Calculated properties

a single Ni adatom on Au(111) under 3% of biaxial tension by transition-state theory on r2SCAN+rVV10 (remark: not checked against measurements; functionals disagree on its spin; the prefactor is assumed, and may be tenfold off) → rate per path of exchange with a surface atom (25 °C) 3.5e+07 s⁻¹, rate per path of exchange with a surface atom (100 °C) 3.6e+08 s⁻¹, rate per path of exchange with a surface atom (250 °C) 5.1e+09 s⁻¹, rate per path of exchange with a surface atom (400 °C) 2.3e+10 s⁻¹